RPA@r2SCAN predicts that WNi₄Al₃ in I4/mmm has an E_f of -0.34 eV atom⁻¹.
DFT (LDA) gives ordered BaS₀.₂₅Se₀.₇₅ in P4/mmm an E_f of -2.10 eV atom⁻¹.
vdW-DF2 predicts that K₂ScSbTe₄ in P2/m (remark: doubtful: it includes the strain energy of another functional's geometry) has an E_f of -0.94 eV atom⁻¹.
PET-OMAD-S (machine-learned potential) predicts that Mg2B in R-3m has an E_f of -0.07 eV atom⁻¹.
DFT (r2SCAN) predicts that SrAuIn₂Ge in I4mm has an E_f of -0.56 eV atom⁻¹.
DFT (LDA) gives V2Sn in I4/mmm an E_f of -0.09 eV atom⁻¹.
DFT-PBEsol predicts that MgLaAgSi₂ in I4̄m2 has an E_f of -0.52 eV atom⁻¹.
hybrid DFT (HSE06) predicts that KNaAu2Te2 in Amm2 has an E_f of -0.66 eV atom⁻¹.
DFT (LDA) gives B5N3P2 in Imm2 (remark: doubtful: it includes the strain energy of another functional's geometry) an E_f of -0.91 eV atom⁻¹.
DFT-PBEsol predicts that TiCuB in Cmcm has an E_f of -0.65 eV atom⁻¹.
hybrid DFT (HSE06) gives GaAl₆Sb₃As₄ in C2/m an E_f of -0.12 eV atom⁻¹.
r2SCAN+D3(BJ)-ATM predicts that NaLuSb₂O₆ in R3 has an E_f of -2.11 eV atom⁻¹.